| crystal | symmetry | theory | remark | formation energy per atom [eV per atom] |
|---|---|---|---|---|
| rhombohedral Zn₂Si₂C₃ | R3m | revTPSS | doubtful: it includes the strain energy of another functional's geometry | 0.38 |